Relaxed structures from a DFT study of the reaction O-SnCl* + Sb(SiMe3)3 → O-Sn(Sb(SiMe3)2)* + SiMe3Cl (ligand swap with a co-reactant; following O-H* + SnCl2 → O-SnCl* + HCl; the grafted Sn is bonded to one O and one OH of the surface) on α-cristobalite SiO2(101) with 4.9 single silanols per nm²

They can include metastable forms and reference structures, such as a clean host or a free molecule. Learned potentials proposed many of the starting structures, and made any amorphous part.

A slab (C6H33O64SbSi34Sn), relaxed in r2SCAN+rVV10 with the first 40 atoms held:
139
Lattice="12.8567 0 0 -2.0524 12.6918 0 0 0 27.5" pbc="T T F"
H 7.08 2.814 6
H 3.353 5.987 6
H -0.375 9.16 6
H 8.755 12.333 6
H 1.73 0.184 6.474
H 10.859 3.357 6.474
H 7.132 6.53 6.474
H 3.405 9.703 6.474
O 5.86 1.102 7.332
O 2.133 4.275 7.332
O 11.262 7.448 7.332
O 7.535 10.621 7.332
Si 6.589 2.542 7.355
Si 2.862 5.715 7.355
Si -0.866 8.888 7.355
Si 8.264 12.061 7.355
Si 2.254 0.294 7.843
O 9.266 0.518 7.774
Si 11.383 3.467 7.843
O 5.539 3.691 7.774
Si 7.656 6.64 7.843
O 1.812 6.864 7.774
Si 3.929 9.813 7.843
O 10.942 10.037 7.774
O 0 2.816 7.898
O 9.129 5.989 7.898
O 5.402 9.162 7.898
O 1.675 12.335 7.898
Si 5.232 0.017 8.345
O 2.383 1.84 8.29
Si 1.505 3.19 8.345
O 11.512 5.013 8.29
Si 10.634 6.363 8.345
O 7.785 8.186 8.29
Si 6.907 9.536 8.345
O 4.058 11.358 8.29
O 7.806 2.577 8.414
O 4.078 5.75 8.414
O 0.351 8.923 8.414
O 9.48 12.096 8.414
Si 9.106 1.718 8.855
O 10.407 2.674 8.866
Si 5.379 4.894 8.854
O 6.682 5.848 8.864
Si 1.65 8.065 8.856
O 2.954 9.019 8.862
Si 10.777 11.237 8.851
O -0.776 12.192 8.864
O 5.233 0.657 9.831
O 1.523 3.823 9.826
O 10.656 6.999 9.826
O 6.953 10.187 9.817
O 10.546 10.658 10.339
O 8.919 1.145 10.359
O 5.196 4.338 10.361
O 1.464 7.493 10.355
O 0.075 2.148 11.248
O 9.23 5.308 11.243
O 5.493 8.484 11.177
Si 6.274 9.901 11.242
O 1.729 11.676 11.227
Si 4.56 0.396 11.276
Si 0.852 3.57 11.266
Si 9.995 6.738 11.269
O -0.17 4.776 11.598
O 8.961 7.931 11.61
O 5.234 11.092 11.576
O 3.578 1.617 11.664
Si 9.394 1.332 11.897
Si 5.669 4.546 11.897
Si 1.933 7.713 11.893
Si 11.058 10.84 11.865
O -0.335 10.201 12.039
O 10.867 0.732 12.148
O 7.139 3.935 12.147
O 3.414 7.112 12.129
O 9.488 2.89 12.304
O 5.786 6.108 12.295
O 2.039 9.272 12.278
O -1.672 12.403 12.256
O 5.75 0.395 12.39
Si 12.422 1.096 12.381
O 2.01 3.6 12.392
Si 8.69 4.29 12.39
O 11.154 6.769 12.396
Si 4.959 7.492 12.352
O 7.418 9.926 12.384
Si 1.188 10.651 12.386
Si -0.38 5.904 12.745
Si 8.742 9.066 12.747
Si 5.018 12.222 12.702
O 8.343 0.512 12.83
Si 3.342 2.771 12.781
O 4.619 3.761 12.84
O 0.895 6.892 12.828
O 10.009 10.063 12.828
O -0.201 1.769 13.848
O 8.922 4.99 13.845
O 5.208 8.263 13.772
O 1.337 11.352 13.8
H 6.099 8.179 14.142
H 4.884 10.481 14.141
O 4.69 11.435 14.127
H 0.7 1.715 14.194
O 2.981 2.152 14.238
H 9.831 4.955 14.177
O -0.727 5.176 14.163
O 8.389 8.354 14.171
H -0.328 4.314 14.326
H 8.751 7.473 14.321
H -0.619 8.914 14.438
H 3.626 1.584 14.685
C -0.884 8.553 15.433
Sn 2.572 11.807 15.36
H -0.669 7.483 15.475
H 10.894 8.697 15.56
H -0.451 11.696 15.754
Sb 2.576 9.139 16.338
Si 0.038 9.474 16.776
C -0.539 11.266 16.756
H -1.599 11.303 17.028
H 0.003 11.9 17.461
H 5.286 11.34 17.691
H 5.808 9.679 17.973
C -0.396 8.713 18.436
C 5.207 10.495 18.38
H -0.077 7.67 18.484
H 11.376 8.741 18.583
Si 3.422 9.97 18.63
H 2.535 12.308 18.685
H 0.066 9.244 19.27
H 5.655 10.801 19.33
C 2.474 11.432 19.336
H 3.93 7.699 19.502
H 1.418 11.204 19.489
C 3.361 8.558 19.862
H 2.337 8.226 20.042
H 2.897 11.713 20.305
H 3.788 8.87 20.82
